DFT results

## ordered Zr₀.₅Hf₀.₅O₂ (space group P2₁/c), ε_[001] = -0.75%, uniaxial
GGA-PBEsol results
longest distance from Hf to its first shell of neighbours: 2.085 Å
mean transverse strain: 0.282 %